Within CCSD(T)//ωB97X-D3(BJ), the gas-phase dissociative ionization e⁻ + BMe2(OH2) → BMe(OH2)⁺ + CH3 + 2 e⁻ (remark: not checked against measurements) is found to have a thermodynamic threshold energy at 0 K of 9.66 eV.